Computed values

formula  method  remark  E_ads relative to the isolated atom, incorporated or surface-restructured configuration [eV]
lone W adatom on the Pt-alloyed Cu(111) surface, with Pt in 25% of top-layer sites  r2SCAN+rVV10  this method missed its lab check on metal adatoms; the added element's arrangement is assumed; one such structure, met by chance  -5.215
single B atom adsorbed on the bare (001) surface of W₂N in the tetragonal β-Mo₂N structure  rev-vdW-DF2  not checked against measurements; the surface is metastable, as it has a lower form; one such structure, met by chance  -7.061
single adsorbed Al atom on Al(111) surface-alloyed with Ni to 25% of the top layer  r2SCAN+rVV10  this method missed its lab check on metal adatoms; a lower site may have been missed; the clean slab's structure differs between functionals; the added element's arrangement is assumed; one such structure, met by chance  -5.026
isolated Ta adatom at the B-type step (triangular microfacet) on Rh(111)  DFT (PBEsol)  the same calculation in r2SCAN+rVV10 missed its lab check on metal adatoms; one such structure, met by chance  -9.979
isolated Zr adatom on NH-terminated TiN(111) (1 ML NH on the sites of the next N layer)  r2SCAN+rVV10  this method missed its lab check on metal adatoms; an idealized termination; one such structure, met by chance  -6.727
isolated Ta adatom on the clean (010) surface of NiSi (space group Pnma, shortest axis b)  r2SCAN+rVV10  this method missed its lab check on metal adatoms; a lower site may have been missed; probably depends on the cell's size; the thin slab distorts; the surface is metastable, as it has a lower form; one such structure, met by chance  -7.894